First-principles data

Within DFT-PBE, AgSe in Pnma (on the lattice of AgTe) is found to have an electron effective mass of 0.47 m_0.
Within DFT-r2SCAN, Li<sub>3</sub>Ag<sub>3</sub>Sn<sub>2</sub> in #160 (+1% strain applied along the [1-100] axis) is found to have a mean density of states in a window of roughly ±0.2 eV centred on E<sub>F</sub> of 0.246 states/eV per atom, an E<sub>strained</sub> − E<sub>unstrained</sub> of -0.494 meV per atom and an axial stress under uniaxial loading (tensile positive) of -0.221 GPa.
Within DFT-r2SCAN, In2Ga3AlAs6 in P1 (+2.4% biaxial strain in the (001) plane) is found to have a longest Ga bond length in the first coordination shell of 2.524 angstrom and a strain perpendicular to the (001) plane of -0.935 %.
HfWO<sub>5</sub> in #26 was studied in HSEsol, where its computed bandgap energy equals 1.8 eV.